Computed values

crystal, space group, system, method, remark, result
La2ScPt4Ga3 intermetallic, No. 115, "neutral Ga on the Pt site (Ga_Pt) (site 2 of 3), 30-atom supercell, referenced to the pure elements", BEEF-vdW, doubtful: it includes the strain energy of another functional's geometry, formation energy 0.9 eV
ScTiCu4GaAl, No. 123, "Sn-on-Al substitution (Sn_Al), sublattice concentration 1/4", HSE06, -, density of states within about 0.4 eV of the Fermi energy 0.238 states/eV per atom
nickel bismuth sulfide Ni2BiS, No. 51, "2D sheet, 1L", LDA, doubtful: it includes the strain energy of another functional's geometry, formation energy from the elements -0.2 eV per atom
In2CuAu3Sn3 intermetallic, No. 156, -, N12, -, calculated electronic band gap 0.0 eV
Ge3C4, No. 8, "Ga-on-Ge substitution (Ga_Ge) (site 4 of 6), sublattice concentration 1/18", PBEsol, -, density of states within about 0.4 eV of the Fermi energy 0.184 states/eV per atom
copper molybdenum selenide Cu2MoSe4, No. 111, -, optPBE-vdW, -, conduction-band effective mass 1.00 mₑ
rhombohedral LN, No. 161, "Si-on-Li substitution (Si_Li), x_Si = 12.5%", PBEsol, "doubtful: the moment doesn't fit the electron count, so bands are partly filled on this k-mesh", net spin magnetic moment per cell 1.539 μB; maximum atom-resolved spin moment 0.133 μB
Ag4Al3 intermetallic, No. 71, "(100) face, 7.6 Å thick film", PBEsol, -, density of states within about 0.2 eV of the Fermi energy 0.307 states/eV per atom